DFT results

Q: What does r2SCAN with HSE06 band edges give for Ar at an interstitial site in zinc-blende Ge0.5Si0.5 (space group F-43m, cubic) (at the chemical potential limit most favorable to the defect)?
A: The formation energy for E_F in the middle of the band gap is 5.94 eV.

Task: estimate the r2SCAN with HSE06 band edges result for Li on Zn's site in Zn2MoO4(TeO3) (space group P21) (site 2a at 0.02 0 0.26, in the growth that favours it most).
Answer: formation energy (charge +1, Fermi level at VBM) 0.46 eV and formation energy (charge -1, Fermi level at VBM) 2.89 eV